First-principles data

According to HSEsol, a free-standing 2D crystal of LaH2I (R-3m) (1L nanosheet) has a VBM depth below vacuum of 6.45 eV.

At the DFT (PBEsol) level, a molybdenum substitutional on titanium (site 1 of 3) in ordered Hf0.5Ti1.5CN (P4mm) (substituted fraction x = 1/12) shows a substitutional energy of 2.86 eV.

According to DFT-LDA, a neutral arsenic vacancy (next to 1 As and 3 Pt) in Pt3AuAs8 (R-3) (supercell size: 24 atoms, reference: pure elements) (remark: doubtful: it includes the strain energy of another functional's geometry) has an E_f of 2.97 eV.

According to r²SCAN+rVV10, Mo substituting for Nb in NbVO5 (Pmn21) (25% Mo) has a total spin magnetic moment of the cell of 1 Bohr magnetons and a maximum local spin moment of 0.904 Bohr magnetons.